DFT results

formula & case & theory & remark & shortest Ta–N bond length [Å] & longest Ta–N bond [Å] & Ta–Cl(ads) bond length [Å] \\
\hline
distorted cubic TaN(100) without adsorbates & surface Ta atom (bonded to 5 N, and to Cl of the adsorbate; 0.6 Å below the adsorbate-free surface's top heavy atom; one of 4 alike) beside reacted SnCl4 (split into Cl2Sn (on Ta) and 2 × Cl (on Ta)), θ = 0.65 nm⁻² & r2SCAN+rVV10 & the thin slab distorts; the surface is metastable, as it has a lower form; other products may be lower & 2.19 & 2.28 & 2.48 \\